First-principles data

According to r²SCAN, an O atom (neighbours Ga at 1.87 Å (which has 5 O), Zn at 1.91 Å (4 O), In at 2.10 Å (5 O); 2.56 Å from the defect) at interstitial H (charge -1; as H on metal; nearest metals Zn at 1.6 Å, In at 2.0 Å, Zn at 2.5 Å, Zn at 2.5 Å and Ga at 3.0 Å) in InGaZnO4 in the amorphous phase (remark: such values missed their lab check; a learned potential made the glass; usually not the lowest form at this charge) has an electric quadrupole coupling constant C_Q of the O-17 nucleus of 4.25 MHz and an asymmetry parameter of the nuclear quadrupole interaction of 0.72.
According to LAK on r2SCAN geometries, an O atom (bonded to 2 Ga and 1 Zn; 3.81 Å from the defect) at interstitial H (charge +1; as a hydroxyl; nearest metals Zn at 2.4 Å, In at 2.5 Å, In at 2.8 Å, Ga at 2.9 Å and Zn at 2.9 Å) in non-crystalline In–Ga–Zn oxide with [In]:[Ga]:[Zn] = 1:3:2 (remark: such values missed their lab check; a learned potential made the glass) has an electric quadrupole coupling constant C_Q of the O-17 nucleus of 4.35 MHz.
According to HSE06 on r2SCAN geometries, an O atom (bonded to 2 In and 2 Ga; 3.50 Å from the defect) at an O vacancy holding one H (charge +1; as H on metal; the missing O was bonded to 1 In and 2 Ga; nearest metals Ga at 1.8 Å, In at 2.2 Å, Ga at 2.9 Å, Ga at 3.4 Å and Ga at 3.6 Å) in non-crystalline In–Ga–Zn oxide with [In]:[Ga]:[Zn] = 2:3:1 (remark: such values missed their lab check; a learned potential made the glass; includes a lasting rearrangement of the glass; the sign means little, as η is near 1) has an electric quadrupole coupling constant C_Q of the O-17 nucleus of -2.76 MHz.
At the LAK on r2SCAN geometries level, an O atom (bonded to 1 Ga and 3 Zn at 1.84 to 2.20 Å) in non-crystalline In–Ga–Zn oxide with [In]:[Ga]:[Zn] = 1:3:6 (defect-free, quenched sample 2) (remark: such values missed their lab check; a learned potential made the glass) shows an electric quadrupole coupling constant C_Q of the O-17 nucleus of 3.16 MHz.
According to HSE06 on r2SCAN geometries, an O atom (bonded to 4 In at 2.12 to 2.36 Å) in non-crystalline In–Ga–Zn oxide with [In]:[Ga]:[Zn] = 3:1:2 (defect-free, quenched sample 3) (remark: such values missed their lab check; a learned potential made the glass) has an electric quadrupole coupling constant C_Q of the O-17 nucleus of 3.12 MHz.
According to HSE06 on r2SCAN geometries, an O atom (bonded to 2 In and 1 Zn at 1.95 to 2.13 Å) in amorphous In-Zn mixed oxide with a molar In-to-Zn ratio of 1:3 (defect-free, quenched sample 3) (remark: such values missed their lab check; a learned potential made the glass) has an electric quadrupole coupling constant C_Q of the O-17 nucleus of -3.64 MHz.
According to r2SCAN with semicore states, an O atom (bonded to 1 In and 3 Ga at 1.91 to 2.25 Å) in non-crystalline In–Ga–Zn oxide with [In]:[Ga]:[Zn] = 4:2:3 (defect-free, quenched sample 6) (remark: such values missed their lab check; a learned potential made the glass) has an electric quadrupole coupling constant C_Q of the O-17 nucleus of 2.51 MHz.
According to r²SCAN, an O atom (bonded to 3 Ga; 3.95 Å from the defect) at an O vacancy (charge +2; the missing O was bonded to 2 Ga and 2 Zn; nearest metals Ga at 2.2 Å, Ga at 2.4 Å, Zn at 2.5 Å, Zn at 2.7 Å and Ga at 3.0 Å) in amorphous Ga-Zn oxide (Ga:Zn = 5:1) (remark: such values missed their lab check; a learned potential made the glass; includes a lasting rearrangement of the glass) has an electric quadrupole coupling constant C_Q of the O-17 nucleus of 4.97 MHz and an asymmetry parameter of the nuclear quadrupole interaction of 0.22.
According to r²SCAN, an O atom (bonded to 4 In at 2.08 to 2.42 Å) in amorphous In-Ga mixed oxide with a molar In-to-Ga ratio of 2:1 (defect-free, quenched sample 1) (remark: such values missed their lab check; a learned potential made the glass) has an electric quadrupole coupling constant C_Q of the O-17 nucleus of 2.94 MHz and an asymmetry parameter of the nuclear quadrupole interaction of 0.25.
At the r²SCAN level, an O atom (bonded to 3 In; to 2 In and 1 Zn without the defect; 2.65 Å from the defect) at interstitial H (charge -1; as H on metal; nearest metals Zn at 1.6 Å, Zn at 1.7 Å, In at 2.6 Å, In at 2.7 Å and In at 3.5 Å) in amorphous In-Ga-Zn oxide (In:Ga:Zn = 3:1:1) (remark: such values missed their lab check; a learned potential made the glass; usually not the lowest form at this charge; includes a lasting rearrangement of the glass) shows an electric quadrupole coupling constant C_Q of the O-17 nucleus of 5.13 MHz and an asymmetry parameter of the nuclear quadrupole interaction of 0.35.
At the HSE06 on r2SCAN geometries level, an O atom (bonded to 2 In and 2 Zn; to 1 In and 2 Zn without the defect; 2.61 Å from the defect) at an O vacancy holding one H (charge +1; as H on metal; the missing O was bonded to 3 In and 1 Zn; nearest metals Zn at 1.6 Å, In at 2.1 Å, In at 2.6 Å, Zn at 3.0 Å and In at 3.0 Å) in non-crystalline In–Ga–Zn oxide with [In]:[Ga]:[Zn] = 5:1:3 (remark: such values missed their lab check; a learned potential made the glass) shows an electric quadrupole coupling constant C_Q of the O-17 nucleus of -2.30 MHz.
At the r2SCAN with semicore states level, an O atom (bonded to 1 In and 3 Zn at 1.98 to 2.16 Å) in amorphous In-Zn mixed oxide with a molar In-to-Zn ratio of 1:1 (defect-free, quenched sample 3) (remark: such values missed their lab check; a learned potential made the glass; the sign means little, as η is near 1) shows an electric quadrupole coupling constant C_Q of the O-17 nucleus of -2.15 MHz.
At the r²SCAN level, an O atom (bonded to 1 Ga and 2 Zn; 3.56 Å from the defect) at interstitial H (charge +1; as a hydroxyl; nearest metals Zn at 2.6 Å, In at 2.6 Å, In at 2.8 Å, Zn at 2.8 Å and Ga at 3.0 Å) in non-crystalline In–Ga–Zn oxide with [In]:[Ga]:[Zn] = 1:1:2 (remark: such values missed their lab check; a learned potential made the glass) shows an electric quadrupole coupling constant C_Q of the O-17 nucleus of 4.47 MHz and an asymmetry parameter of the nuclear quadrupole interaction of 0.29.
At the r²SCAN level, an O atom (bonded to 1 In and 3 Zn; 3.22 Å from the defect) at an O vacancy holding one H (charge -1; as H on metal; the missing O was bonded to 3 In; nearest metals In at 2.1 Å, In at 2.1 Å, In at 2.3 Å, In at 3.5 Å and Zn at 3.5 Å) in amorphous In-Zn oxide (In:Zn = 1:5) (remark: such values missed their lab check; a learned potential made the glass; it may ionize in a larger cell; metals trap two of the electrons, and in HSE06 such forms are almost never as stable as charge +1) shows an electric quadrupole coupling constant C_Q of the O-17 nucleus of 2.70 MHz and an asymmetry parameter of the nuclear quadrupole interaction of 0.57.
According to LAK on r2SCAN geometries, an O atom (bonded to 2 In and 1 Zn; 3.55 Å from the defect) at interstitial H (charge -1; as H on metal; nearest metals In at 1.9 Å, In at 2.0 Å, Ga at 2.8 Å, In at 3.0 Å and In at 3.1 Å) in non-crystalline In–Ga–Zn oxide with [In]:[Ga]:[Zn] = 4:1:1 (remark: such values missed their lab check; a learned potential made the glass; usually not the lowest form at this charge; the sign means little, as η is near 1) has an electric quadrupole coupling constant C_Q of the O-17 nucleus of 3.77 MHz.
At the r²SCAN level, an O atom (bonded to 3 In; 2.56 Å from the defect) at interstitial H (charge +1; as a hydroxyl; nearest metals In at 2.6 Å, In at 2.6 Å, In at 2.8 Å, In at 2.8 Å and In at 3.5 Å) in amorphous In2O3 (remark: such values missed their lab check; a learned potential made the glass) shows an electric quadrupole coupling constant C_Q of the O-17 nucleus of 4.56 MHz and an asymmetry parameter of the nuclear quadrupole interaction of 0.73.
At the HSE06 on r2SCAN geometries level, an O atom (bonded to 1 In and 2 Ga at 1.81 to 2.15 Å) in amorphous In-Ga-Zn oxide (In:Ga:Zn = 1:4:1) (defect-free, quenched sample 1) (remark: such values missed their lab check; a learned potential made the glass) shows an electric quadrupole coupling constant C_Q of the O-17 nucleus of 5.35 MHz.
According to LAK on r2SCAN geometries, an O atom (bonded to 3 Ga at 1.84 to 1.99 Å) in Ga2O3 in the amorphous phase (defect-free, quenched sample 3) (remark: such values missed their lab check; a learned potential made the glass) has an electric quadrupole coupling constant C_Q of the O-17 nucleus of 4.42 MHz.
At the LAK on r2SCAN geometries level, an O atom (bonded to 1 In and 3 Ga at 1.88 to 2.27 Å) in amorphous In-Ga mixed oxide with a molar In-to-Ga ratio of 1:1 (defect-free, quenched sample 2) (remark: such values missed their lab check; a learned potential made the glass) shows an electric quadrupole coupling constant C_Q of the O-17 nucleus of -2.72 MHz.
According to r²SCAN, an O atom (bonded to 1 In and 2 Ga; 3.03 Å from the defect) at an O vacancy holding one H (charge +1; as H on metal; the missing O was bonded to 1 In and 2 Ga; nearest metals Ga at 1.8 Å, In at 1.9 Å, Ga at 2.2 Å, Ga at 3.6 Å and Ga at 3.7 Å) in non-crystalline In–Ga–Zn oxide with [In]:[Ga]:[Zn] = 1:2:1 (remark: such values missed their lab check; a learned potential made the glass; includes a lasting rearrangement of the glass) has an electric quadrupole coupling constant C_Q of the O-17 nucleus of 5.00 MHz and an asymmetry parameter of the nuclear quadrupole interaction of 0.28.
At the LAK on r2SCAN geometries level, an O atom (bonded to 2 In and 1 Zn; 3.06 Å from the defect) at an O vacancy holding one H (charge -1; as H on metal; the missing O was bonded to 3 In and 1 Zn; nearest metals Ga at 1.6 Å, In at 1.7 Å, In at 2.4 Å, Zn at 3.0 Å and In at 3.6 Å) in non-crystalline In–Ga–Zn oxide with [In]:[Ga]:[Zn] = 2:1:1 (remark: such values missed their lab check; a learned potential made the glass; metals trap two of the electrons, and in HSE06 such forms are almost never as stable as charge +1) shows an electric quadrupole coupling constant C_Q of the O-17 nucleus of 3.76 MHz.
According to LAK on r2SCAN geometries, an O atom (of a hydroxyl; neighbours Zn at 2.01 Å (which has 4 O), Zn at 2.12 Å (4 O), In at 2.34 Å (5 O); H at 0.972 Å; 0.97 Å from the defect) at interstitial H (charge -1; as a hydroxyl; nearest metals Zn at 2.4 Å, Zn at 2.6 Å, In at 2.7 Å, In at 2.7 Å and Zn at 2.8 Å) in non-crystalline In–Ga–Zn oxide with [In]:[Ga]:[Zn] = 2:1:3 (remark: such values missed their lab check; a learned potential made the glass; it may ionize in a larger cell; metals trap two of the electrons, and in HSE06 such forms are almost never as stable as charge +1; includes a lasting rearrangement of the glass) has an electric quadrupole coupling constant C_Q of the O-17 nucleus of -5.90 MHz and an asymmetry parameter of the nuclear quadrupole interaction of 0.34.